Calculated properties

crystal, space group, system, method, remark, surface energy γ [J/m2]
KAuSe, "Cmcm, no. 63", "(100)-oriented surface, film 9.7 angstroms in thickness", HSE12s, doubtful: it includes the strain energy of another functional's geometry, 0.2
YbAu2Si2, I4/mmm, "(100) surface, 6.4 Å film", r2SCAN, -, 1.1
SrMgAg2In2, "P-3m1, no. 164", "(10-10)-oriented surface, film 12.3 angstroms in thickness", PBEsol, -, 1.0
MgHfAs2, "R3m, no. 160", "(11-20)-oriented surface, film 7.6 angstroms in thickness", HSE06, doubtful: it includes the strain energy of another functional's geometry, 0.9
CdZn2STe2, "P3m1, no. 156", "(11-20)-oriented surface, film 4.2 angstroms in thickness", r²SCAN+SOC, doubtful: it includes the strain energy of another functional's geometry, 0.3
AgCu9, "Pmmm, no. 47", "(110)-oriented surface, film 6.3 angstroms in thickness", HSE06, doubtful: it includes the strain energy of another functional's geometry, 1.2
Cd3ZnSe3Te, Cm, "(010) surface, 10.7 Å film", r²SCAN+rVV10, doubtful: it includes the strain energy of another functional's geometry, 0.4
Y2Pd2In, P4/mbm, "(100) surface, 7.7 Å film", PET-OMat-S (machine-learned potential), -, 1.2
MgZn2Al2, I4/mmm, "(100) surface, 11.6 Å film", PET-MAD-S 1.6 (machine-learned potential), -, 1.1
Ca3Pd2Au, "P4/mmm, no. 123", "(110)-oriented surface, film 7.4 angstroms in thickness", PET-MAD-S 1.6 (machine-learned potential), -, 0.8
full-Heusler MnCo2Al, -, "(110)-oriented surface, film 8.0 angstroms in thickness", BEEF-vdW, doubtful: it includes the strain energy of another functional's geometry, 2.5
AgCu3, "P4/mmm, no. 123", "(110)-oriented surface, film 11.4 angstroms in thickness", BEEF-vdW, doubtful: it includes the strain energy of another functional's geometry, 1.1